DFT results

With r2SCAN, we obtain for the MgTiNi2Bi2(100) surface (I-42d, No. 122) (NM calculation) a surface energy per unit area of 1.29 J m-2.
Calculations on zinc-blende InP (F-43m) with HSE06 yield a computed E_gap of 1.35 eV. When InP (F-43m) is measured, the band gap is 1.34 eV (zincblende, 300 K, direct).
With r2SCAN, we obtain for ScTi2B4C (P6_3/mmc, No. 194) a magnetic moment of 0.00 μ_B/atom.
Calculations on Zn3Zr2TiN6 (P31m, No. 157) with r2SCAN yield a ΔE_f of -1.08 eV/atom.
Calculations on M-LiTa3O8 with HSE06 yield a lattice thermal conductivity κ_a at 300 K (Boltzmann transport, HSE06 hybrid functional) of 2.47 W/mK, a κ_ph,b (300 K, HSE06 BTE) of 2.45 W/mK, a lattice thermal cond. κ_latt ∥ c (T = 300 K, HSE06, Boltzmann eq.) of 3.35 W/mK, a Λ_50 at 300 K (phonon BTE, HSE06) of 16.8 nm, a κ_L,avg (300 K, isotopically pure, BTE, HSE06) of 2.76 W/mK and a four-phonon scattering fraction for heat-carrying phonons at 300 K (BTE, HSE06) of 11.4 %.
Calculations on GeAs3 (R-3m, No. 166) with r2SCAN yield a crystal density of 5.62 g/cc, an E_hull (compound itself excluded from the hull) of 91 meV per atom, a cohesion energy of 3.07 eV/atom and a N(E_F) of 0.23 per eV per atom.
Calculations on L10 MnGa with r2SCAN yield a crystal density of 7.33 g/cc, an E_hull (compound itself excluded from the hull) of -50 meV per atom, a cohesion energy of 3.27 eV/atom and a N(E_F) of 0.33 per eV per atom.
Calculations on CaNb2O6 (Pbcn, No. 60) with HSE06, on the structure from r²SCAN, of the electrons alone, at long wavelengths yield a HSE06 birefringence of 0.102 and a n_HSE06 of 2.030. Experimentally, it has a refractive index of 2.08 (fersmite, at 589 nm, middle principal value, natural mineral, about 6 wt% rare-earth oxides and 2 wt% TiO2).